DFT results

1. gallium nitride, Ca(Ga)–Cd(Ga), charge +1, spin 3/2, about C1 symmetry, nucleus: Ga with 4 N at 1.92 to 1.96 Å, 1.96 Å from the atom with the most spin, the higher in isotropic coupling's size of 2 such: PBEsol on HSE06 geometries (remark: a state with opposed spins is lower; the ground state is unsure) e²qQ/h for ⁶⁹Ga 13.5 MHz, atomic spin population (Voronoi partitioning) -0.001 electrons
2. beta-gallium(III) oxide (space group C2/m), Be(Ga)–Ca(Ga), charge -1, spin 1/2, on the Ga site with 4 O at a mean 1.84 Å and the Ga site with 6 O at a mean 2.00 Å, about C1 symmetry, nucleus: Ga with 4 O at 1.84 to 1.87 Å, 2.92 Å from the atom with the most spin: PBEsol on HSE06 geometries e²qQ/h for ⁶⁹Ga 20.2 MHz, atomic spin population (Voronoi partitioning) -0.002 electrons